Computed values

formula; symmetry; case; lab value; functional; average electron effective mass [m_0]
defect chalcopyrite HgGa2Se4; I-4; +2% biaxial strain in the (001) plane, other dimensions held; -; r2SCAN; 0.14
AlB2N3; Cm; at 4 GPa; -; rev-vdW-DF2; 0.83
PbGe2SiS5; Cm; on the lattice of PbGe2SiSe5; -; PBE; 0.68
ordered Sc0.5In0.25Ga0.25N; Pmm2; +0.5% biaxial strain in the (001) plane; -; PBE; 0.39
Al6GaN7; R3m; at 5 GPa; -; r2SCAN; 0.38
Na6LiAuS4; C2/m; -; -; PBEsol; 0.42
Ga2AlAs3; Cc; -; -; PBEsol; 0.06
RbOH; Cmcm; -; -; LDA; 0.39
ordered K0.5Li0.5Ta0.5Nb0.5O3; R3; -; -; PBE; 0.99
AgNaH2O2; Pma2; +1.2% biaxial strain in the (010) plane; -; PBEsol; 0.64
B-Nb2O5; -; -1% uniaxial strain along [100]; unstrained Nb2O5 (phase not stated): electron mass = 3 m_e (density-of-states); PBE; 1.16
Pb2ZrSnO6; P4mm; -; -; PBEsol; 0.34
Sc3TaO7; C2221; +0.8% biaxial strain in the (010) plane; -; PBE; 1.53
ordered In0.4Ga0.2Al0.4P; Cm; -; -; PBE; 0.13
Sb2SSeTe; R3m; -; -; revPBE+D3(BJ); 0.30
AlCuSe2; R-3m; -; -; PBEsol; 0.34